First-principles data

compound  case  method  quadrupole coupling eQVzz/h of ⁷³Ge [MHz]  net spin on the atom (in its Voronoi cell) [electrons]
rutile germanium oxide  fluorine incorporated on the oxygen sublattice neighboring a germanium-site vacancy, charge -2, spin 1/2, about Cs symmetry, nucleus: Ge with 6 O at 1.74 to 1.97 Å, 1.91 Å from the atom with the most spin  r2SCAN on HSE06 geometries  32.1  -0.009